Calculated properties

amorphous Ga-Zn oxide (Ga:Zn = 1:2), Zn atom (bonded to 4 O; 3.35 Å from the defect) at interstitial H (charge -1; as H on metal; nearest metals Zn at 1.6 Å, Zn at 1.8 Å, Zn at 2.8 Å, Zn at 3.2 Å and Ga at 3.3 Å) by HSE06 on r2SCAN geometries (remark: such values missed their lab check; a learned potential made the glass; usually not the lowest form at this charge; includes a lasting rearrangement of the glass) → quadrupole coupling C_Q of ⁶⁷Zn -20.7 MHz
initially bare β-Si3N4(10-10), after replacing 2.3 N per nm² by 3 Cl each, removal of one surface atom as SiCl4(g), 1.32 nm² cell by r2SCAN+rVV10 (remark: not checked against measurements; a rebuilt layer, which a real surface needn't reach; an upper bound) → removal energy (at the easiest site found, with any ligands taken from the surface) 7.84 eV
clean (0001) facet of Ru, reaction Hf(NMe2)4 → C8H23HfN4* + H* (by C-H scission; Hf(NMe2)4 = tetrakis(dimethylamido)hafnium) at a full inhibitor layer of ethanethiol (bound by EtSH → C2H5S* + ½ H2; 6.3 per nm²), 1.57 nm² supercell, gas pressure 10 Pa by transition-state theory on rev-vdW-DF2//r2SCAN+rVV10 (remark: not checked against measurements; a product has no bond to the surface, and might desorb; with estimated vibrations) → log10 of the reverse rate constant in s⁻¹ (250 °C) -1.7
Cl on As's site in free-standing monolayer arsenene (buckled honeycomb) by r2SCAN+rVV10 (remark: depends on the cell's size; the same atoms are lower as another defect; not checked against measurements) → formation energy when neutral (from Cl2 gas and solid As) 0.37 eV, formation energy when neutral (with As from the monolayer itself and the rest from the elements) 0.46 eV
atomic S adsorbed on bare Ge(100), with buckled dimers (p(2×2)), coverage 0.78 per nm² by r2SCAN+rVV10 → deformation energy of the surface 0.49 eV, interaction energy of the deformed adsorbate and surface -4.57 eV, nonlocal dispersion term of the adsorption energy -0.13 eV, zero-point energy change on adsorption 0.04 eV, highest harmonic wavenumber of the adsorbate 414 cm-1
amorphous Ga2O3 (a-Ga2O3), O atom (bonded to 3 Ga; 3.01 Å from the defect) at an O vacancy holding two H (charge 0; as two H on metals; the missing O was bonded to 3 Ga; nearest metals Ga at 1.6 Å, Ga at 1.8 Å, Ga at 2.7 Å, Ga at 2.8 Å and Ga at 3.4 Å) by r²SCAN (remark: such values missed their lab check; a learned potential made the glass) → quadrupole coupling C_Q of ¹⁷O 4.08 MHz, field-gradient asymmetry η 0.65
rock-salt MgO supercell with 3 of its 16 Mg atoms replaced by Be, fully optimized lattice, most stable atomic arrangement found by HSE06 on r2SCAN+rVV10 geometries (remark: not checked against measurements) → energy relative to 0.812 rock-salt MgO + 0.188 wurtzite BeO 225.6 meV per formula unit
gaseous bis(cyclopentadienyl)osmium (OsCp2), C atom (bonded to H, 2 C and Os; one of 10 alike), isolated molecule by RPBE ΔSCF on r2SCAN+rVV10 geometries (remark: its lab check passed, but lacked some of these elements) → core-level C 1s binding energy (from the vacuum level, calibrated to one measured line) 290.10 eV, core-level C 1s binding-energy shift (relative to C bonded to 4 H in gaseous CH4) -0.75 eV
sinoite (disilicon dinitride oxide), Sb(Si) center, charge -1, atom: N with 2 Si at 1.68 to 1.70 Å and 1 Sb at 2.07 Å, 2.1 Å from the defect by r2SCAN ΔSCF (remark: such values missed their lab check) → core-level N 1s binding-energy shift (relative to the perfect crystal) -1.40 eV, initial-state part of the N 1s shift (relative to the perfect crystal) -0.92 eV, final-state (screening) part of the N 1s shift (relative to the perfect crystal) -0.48 eV
dissociation of HONO into NO2 and H in the gas phase, parent molecule: nitrous acid by B2GP-PLYP-D3(BJ)//ωB97X-D3(BJ) (remark: not checked against measurements) → bond dissociation energy at 0 K 3.08 eV
gas-phase dissociative electron attachment e⁻ + AlMe2(dmp) → AlMe2 + dmp⁻, dmp: 3-dimethylaminopropyl by ωB97M-V//ωB97X-D3(BJ) (remark: not checked against measurements) → thermochemical threshold energy at 0 K 4.45 eV
dissociative electron ionisation of an isolated MoO2(OH) molecule into MoO(OH)⁺, atomic oxygen and 2 outgoing electrons by r2SCAN-D4//ωB97X-D3(BJ) (remark: not checked against measurements) → thermochemical threshold energy at 0 K 14.60 eV
diamond cubic silicon, Pb(Si) center, under the most favourable growth conditions for the dopant, Δμ_Pb = 0 eV and Δμ_Si = 0 eV relative to the elemental phases by r2SCAN with HSE06 band edges (remark: the defect may not keep this charge in a larger cell; not checked against measurements) → formation energy with Fermi level at valence band top (charge +1) 1.49 eV
SiHCH2CHCH2(ads) on CoSi(100) with Co/Si termination by rev-vdW-DF2 → shortest bond from adsorbate C to surface Co 2.07 Å, shortest bond from adsorbate Si to surface Co 2.27 Å, shortest bond from adsorbate Si to surface Si 2.45 Å, shortest bond from adsorbate H to surface Co 1.63 Å, longest C-C bond length within the adsorbate 1.50 Å, C-Si bond length within the adsorbate 1.92 Å
hydroxylated (-111) surface of monoclinic HfO2 with 2.3 terminal OH/nm² and 2.3 bridging OH/nm², band of the bend of OH bonded to two Hf (the higher in wavenumber of 2 such; 2 modes per cell) at the reacting site before the step O-H* + HfCl4 → O-HfCl3* + HCl, 1.3 nm² per periodic cell by PBEsol (remark: such values missed their lab check in r2SCAN+rVV10) → harmonic wavenumber (intensity-weighted mean) 1138 cm-1
clean (010) face of orthorhombic NiSi (Pnma, shortest axis b), C atom (in C4H10Al; bonded to 3 H and C; one of 2 alike) of reacted AlEt3 (split into C4H10Al (on Ni) and C2H5 (on Si)), surface concentration Γ = 0.89 nm⁻² by PBEsol ΔSCF on r2SCAN+rVV10 geometries (remark: not checked against measurements; the thin slab distorts; the surface is metastable, as it has a lower form; other products may be lower) → core-level C 1s binding-energy shift (relative to C bonded to 3 H and C in gaseous AlEt3, after adding the adsorbate-free surface's work function) -1.14 eV
a-In–Ga–Zn–O with cation ratio In:Ga:Zn = 4:1:1, In atom (bonded to 6 O; 3.82 Å from the defect) at an O vacancy holding one H (charge +1; as H on metal; the missing O was bonded to 4 In; nearest metals In at 2.0 Å, In at 2.1 Å, In at 2.2 Å, In at 2.8 Å and In at 3.7 Å) by HSE06 on r2SCAN geometries (remark: such values missed their lab check, which had only other elements; a learned potential made the glass) → quadrupole coupling C_Q of ¹¹⁵In 132 MHz
MoO(acac)2(OH) adsorbed on Mo(110), acac: acetylacetonate by rev-vdW-DF2 (remark: some starts fell apart, so it may be short-lived) → net Bader charge on the adsorbate -3.18 e, work function change on adsorption (one adsorbate per 1.75 nm²) -0.89 eV, highest harmonic wavenumber of the adsorbate 3600 cm-1
a-In–Ga–Zn–O with cation ratio In:Ga:Zn = 1:1:4, H atom (neighbours Zn at 1.77 Å (which has 4 O), Zn at 2.02 Å (4 O), In at 2.41 Å (5 O); nearest O at 2.36 and 2.50 Å) at interstitial H (charge 0; as H on metal; nearest metals Zn at 1.8 Å, Zn at 2.0 Å, In at 2.4 Å, Zn at 2.6 Å and In at 3.0 Å) by LAK on r2SCAN geometries (remark: a learned potential made the glass; the structure isn't a minimum in HSE06; this form is never the stable one in HSE06) → net s spin on the atom (in its PAW sphere) 0.147 electrons
SiF(ads) layer on TiSi2(131) (C54 phase, Si/Ti-term., a < b < c), slab cell with a surface area of 1.11 nm² by RPBE//rev-vdW-DF2 (remark: not checked against measurements) → mean formation energy per adsorbate (3.6 per nm², against HF(g), SiH4(g) and H2(g)) -1.42 eV, mean formation energy per adsorbate (5.4 per nm², against HF(g), SiH4(g) and H2(g)) -1.35 eV, mean formation energy per adsorbate (7.2 per nm², against HF(g), SiH4(g) and H2(g)) -1.19 eV, mean formation energy per adsorbate (9.0 per nm², against HF(g), SiH4(g) and H2(g)) -1.10 eV, mean formation energy per adsorbate (10.9 per nm², against HF(g), SiH4(g) and H2(g)) -0.94 eV, mean formation energy per adsorbate (12.7 per nm², against HF(g), SiH4(g) and H2(g)) -0.77 eV
gaseous LaCl3(NHMe2), name: trichloro(dimethylamine)lanthanum by PBE0-D3(BJ)//ωB97X-D3(BJ) (remark: not checked against measurements) → vertical ionization energy 10.06 eV, adiabatic ionization energy (the cation is in loosely held pieces) 8.65 eV, vertical electron affinity 0.24 eV, adiabatic electron affinity 0.63 eV, anion vertical detachment energy 1.24 eV
α-quartz silica (P3221, no. 154), B(Si)-P(Si) pair, charge -1, spin 1/2, about C1 symmetry, nucleus: O with 1 B at 1.46 Å and 1 Si at 1.59 Å, 3.82 Å from the atom with the most spin by HSE06 (remark: this charge is never the stable one) → principal ¹⁷O hyperfine value (smallest in size) -3.83 MHz, principal ¹⁷O hyperfine value (middle in size) -3.92 MHz, principal ¹⁷O hyperfine value (largest in size) -10.7 MHz, core-polarization part of the isotropic ¹⁷O hyperfine coupling 1.70 MHz
gaseous Ta(OEt)⁻, quartet, anion of: ethoxotantalum by ωB97X-D3(BJ) → Ta-O distance 1.950 Å
Pca2₁ HfO2 with 12.5% Gd on cation sites, compensated by vacancies on 3.12% of O sites, at zero stress, single quasirandom Hf28Gd4O62 supercell without domain walls, tensor axes: 1 long axis, 3 along P (P = 0 in fluorite) by r2SCAN+rVV10 → clamped-ion piezoelectric constant e33 0.50 C/m², internal-strain part of the piezoelectric constant e33 -1.32 C/m², clamped-ion elastic constant C33 430 GPa